Computed values

r2SCAN+rVV10 run on clean RuAl(110) slab, surface Ru atom (bonded to 6 Al and 4 Ru, and to C of the adsorbate; 0.1 Å above the adsorbate-free surface's top heavy atom; one of 2 alike) beside intact adsorbed CF, adsorbed at an areal density of 1.00/nm² (remark: at best metastable, as a reacted form is lower) finished: Ru-Al bond length (min) = 2.60 Å, longest Ru–Al bond length = 2.69 Å, shortest Ru–Ru bond length = 2.89 Å, length of the longest ruthenium–ruthenium bond = 3.02 Å, Ru(surface)-C(adsorbate) bond distance = 1.92 Å